formula	space group	case	method	remark	surface energy [J/m^2]
Ca7Mn8Si17O48	P1	(1-10) surface	r²SCAN+U	-	0.76
La2AlIrO6(11-2) slab	P2_1/c, monoclinic	-	PBEsol	-	1.47
TaW3B4(210) slab	Pm, monoclinic	-	PBEsol	-	2.76
CdZn2F6(201) slab	Pnma, orthorhombic	-	r2SCAN	-	0.59
CsTaWN4(101) slab	I-4, tetragonal	-	r²SCAN+rVV10	may be polar	1.47
Zr2CuN(10-11) slab	P6_3/mmc, hexagonal	-	r2SCAN	-	1.41
AlBPN(11-20) slab	P3m1, trigonal	-	r2SCAN	-	1.38
Sr3LaAl2Ta2O12(210) slab	P-4m2, tetragonal	-	r2SCAN	-	1.25